{"compound": "Ba₂S₈U₃", "space_group": "C2/m", "method": "r²SCAN+rVV10", "average Bader volume of Ba [Å3]": 29.1, "average Bader volume of U [Å3]": 19.9, "average Bader volume of S [Å3]": 34.4}
{"compound": "Cs₂LiCmI₆", "space_group": "Fm3̄m", "method": "r²SCAN+rVV10", "occupied I 5p band centre relative to the VBM [eV]": -1.28}